First-principles data

PET-OMAD-S (machine-learned potential) run on IrCoGeSi (space group No. 4), (100) slab, thickness t = 14.1 Å finished: surface energy per unit area = 1.4 J/m²